First-principles data

r²SCAN+rVV10 gives Zn_1 on clean AlN(10-10) a nearest N neighbor distance at the minimum-energy binding site of 2.07 Å, a perpendicular height over the clean surface's highest atom, in the most favorable site of 1.65 Å, a net Bader charge at the lowest-energy adsorption site of -0.03 e and an absolute value of the Hirshfeld-projected spin moment on the adatom, most stable site of 0.00 μ_B. harmonic transition-state theory on RPBE//rev-vdW-DF2 gives the reaction Al(Me-amd)(C2H5)* → Al(Me-amd)* + C2H5* on Al/Cu-terminated θ-CuAl2(101) (Me-amd: N,N'-dimethylacetamidinate) a log10 of the forward rate constant in s⁻¹ at 200 °C of 8.8, a log10 of the forward rate constant in s⁻¹ at 300 °C of 9.6, a log10 of the forward rate constant in s⁻¹ at 400 °C of 10.1 and a common logarithm of the rate constant of the back reaction in s⁻¹ per site, at 300 °C and unit coverages of 10.7. optB88-vdW//rev-vdW-DF2 predicts that CpRu(CO)2(C2H5)(ads) → CpRu(CO)2(CHCH3)(ads) + H(ads) on Ru(10-15) at a NH precoverage of 8.9 nm⁻² (1.69 nm² of surface per periodic cell) (remark: the same calculation in rev-vdW-DF2 missed its lab check on clean surfaces' barriers) has an activation energy from the adsorbed reactant of 0.28 eV and an E<sub>a</sub>,app (from the gas-phase reactant) of -1.27 eV. DFT (PBEsol) predicts that ordered Os-for-Cu substitution (1 per 16 Cu sites) in Cu (Fm-3m) (charge-neutral Cu<sub>15</sub>Os supercell (Im-3m) under uniaxial tensile stress along [110]) (remark: not checked against measurements; earlier instabilities weren't tested) has an ideal tensile strength (first maximum of the true stress) of 5.44 GPa, an engineering strain corresponding to the ideal tensile strength of 7.0 % and a solute-induced relative change in the host's ideal strength in tension of -4.0 %. r²SCAN+rVV10 predicts that a single W adatom on Al(111) with Pt in a quarter of its top layer (remark: the adatom is metastable, as it's lower once it enters or rearranges the surface; the added element's arrangement is assumed) has a nearest Al neighbor distance at the minimum-energy binding site of 2.52 Å, a perpendicular height over the clean surface's highest atom, in the most favorable site of 2.02 Å and an absolute value of the Hirshfeld-projected spin moment on the adatom, most stable site of 2.64 μ_B. TASK on r²SCAN geometries predicts that diamond (Fd-3m) with 3.12% of the C atoms replaced by As (5.5×10²¹ cm⁻³) (periodic charge-neutral doping, pristine r2SCAN lattice constants, SOC not included) (remark: not checked against measurements) has a zone-folding-corrected Fermi velocity ratio v<sub>F</sub>(doped)/v<sub>F</sub>(undoped band) of 0.96, a spectral weight retained by the unfolded band at E<sub>F</sub> of 93 %, an As character of the band at the Fermi surface of 14 % and a projected weight of the undoped band on the atom to be replaced, at the Fermi surface of 3.1 %. RPBE//r²SCAN+rVV10 predicts that the etch step (*N)Si(OH)3 + H2O(g) → *NH + Si(OH)4(g) (H2O breaking the last Si-N back bond; once the site has reacted with 2 H2O) on amorphous Si<sub>3</sub>N<sub>4</sub> surface terminated with 4.3 NH<sub>2</sub> and 4.3 NH per nm² (four-coordinate Si site, Si-O = 1.62/1.64/1.64 Å and Si-N = 1.75 Å in the initial state, 1.75 Å bond dissociates, 1.16 nm² periodic cell) (remark: r2SCAN+rVV10 missed its lab check on barriers; its edge-sharing tetrahedra may be unusually reactive; one patch of a glass that a learned potential made; one site of one small amorphous model; the surface is metastable, as it has a lower form) has an energy barrier from the adsorbed reactants to the transition state of 1.81 eV. detailed balance with unit sticking on optB88-vdW//rev-vdW-DF2 predicts that Mo(N(CH<sub>3</sub>)<sub>2</sub>)4 on Si-terminated Mo<sub>5</sub>Si<sub>3</sub>(110) (remark: the same calculation in rev-vdW-DF2 missed its lab check on binding energies; some starts fell apart, so it may be short-lived) has a desorption rate constant at 200 °C, log10(k/s⁻¹) of -4.6, a desorption rate constant at 300 °C, log10(k/s⁻¹) of -0.1 and a desorption rate constant at 400 °C, log10(k/s⁻¹) of 3.1. r²SCAN+rVV10 predicts that the band of the W-O stretch of O bonded to C and W (mixed with the symmetric W-C stretch of C bonded to O, Ru and two W; one mode per cell) at the reacting site after the step Ru(dmbd)(CO)3 → Ru(dmbd)(CO)2* + CO* (dmbd = 2,3-dimethylbutadiene) on bare W(110) (1.1 nm² cell) (remark: the product may have lower forms) has a bond length averaged over the stretching bonds of 2.121 Å, a Cartesian force constant of the bonded pair projected onto the bond axis of 6.3 eV/Å² and a proportion of the band due to the named motion of 52 %. harmonic transition-state theory on optB88-vdW//rev-vdW-DF2 predicts that the CH<sub>3</sub>CH(C)NCHCNC(CH)CH<sub>2</sub>* fragmentation step giving CH<sub>3</sub>CH(C)NCHCNCCH<sub>2</sub>* + CH* on an Ni(111) slab (remark: the same calculation in rev-vdW-DF2 missed its lab check on barriers) has a log10 of the forward rate constant in s⁻¹ at 200 °C of 8.4, a log10 of the forward rate constant in s⁻¹ at 300 °C of 9.2, a log10 of the forward rate constant in s⁻¹ at 400 °C of 9.8 and a common logarithm of the rate constant of the back reaction in s⁻¹ per site, at 300 °C and unit coverages of 9.8. rev-vdW-DF2 gives Cl out-diffusion at the Ni/Si-terminated NiSi(111) surface (axes b < a < c, 1.3 Cl atoms/nm², from its most stable site 2.15 to 4.3 Å deep to that on the surface) (remark: not checked against measurements; a whole plane shifted sideways, so it may depend on the slab's size; metastable, as a structure with a displaced host atom lies over 1 eV lower; rough, as the saddle is mainly a motion of other atoms; the saddle leads to a state with a displaced host atom) a ZPE correction to the activation energy of -0.01 eV. HSE06 on r²SCAN geometries predicts that an O atom (bonded to 3 In and 1 Zn; 3.39 Å from the defect) at interstitial H (charge -1; as a hydroxyl; nearest metals In at 2.5 Å, Zn at 2.5 Å, In at 2.6 Å, In at 2.7 Å and In at 3.0 Å) in amorphous In-Zn oxide (In:Zn = 2:1) (remark: such values missed their lab check; a learned potential made the glass; it may ionize in a larger cell; metals trap two of the electrons, and in HSE06 such forms are almost never as stable as charge +1) has an oxygen-17 quadrupolar coupling C_Q of -1.86 MHz. hybrid DFT (HSE06) predicts that the N adatom defect in free-standing monolayer MoSi<sub>2</sub>N<sub>4</sub> (remark: such values missed their lab check) has an ε(+1/0) − E<sub>v</sub> of 0.18 eV, a donor ionization energy (+1/0) of 2.11 eV, a vacuum-referenced (+1/0) charge transition level of -5.62 eV, an acceptor ionization energy (0/−1) of 1.19 eV, an E<sub>c</sub> − ε(0/−1) of 1.10 eV and a vacuum-referenced (0/-1) charge transition level of -4.61 eV. r²SCAN+rVV10 gives the reaction In-O + H2S → In-SH + H-O of one molecule with one In-O bond in InGaZnO<sub>4</sub> with an amorphous structure (at one 2.07 Å bond picked for a low transition state and for a low product, with the attacked In bonded to 5 O, and the leaving O to 1 Zn, 2 Ga and 1 In at angles of 93°, 117° and 129° to the bond, in the product) (remark: a learned potential made the glass; other bonds change too; the molecule splits at another bond first; the attacked bond doesn't fully break) a separation between the In under attack and the departing O of 2.21 Å, an In(attacked)–S(molecule) distance of 2.75 Å, an interatomic distance between the reacting molecule's S and the migrating H of 3.99 Å and a d(O_leaving–H_transferred) of 1.00 Å. transition-state theory on PBEsol predicts that isolated Mn(ads) on biaxially strained Ti(0001) (ε = −3%, compressive) (remark: not checked against measurements; the search for paths was incomplete; the adatom is metastable, as it's lower once it enters or rearranges the surface; probably depends on the cell's size; functionals disagree on its spin; the clean slab's structure differs between functionals) has a k<sub>hop</sub> per path along the easiest direction (T = 25 °C) of 1e+10 s⁻¹, a k<sub>hop</sub> per path along the easiest direction (T = 100 °C) of 3.7e+10 s⁻¹ and a k<sub>hop</sub> per path along the easiest direction (T = 250 °C) of 1.6e+11 s⁻¹. DFT (r2SCAN) gives K solute in AlSc (Pm-3m) (Δμ<sub>i</sub> ≤ 0 and vacancy E<sub>f</sub> ≥ 0 as the only bounds on the rich limits, no limits from other compounds) (remark: this method missed its lab check; may not be converged with the cell's size; this route is in doubt) a Sc-rich equilibrium activation enthalpy of diffusion via V_Sc, with its most stable site as the zero of energy of 2.98 eV and an Al-rich equilibrium activation enthalpy of diffusion via V_Sc, with its most stable site as the zero of energy of 2.00 eV.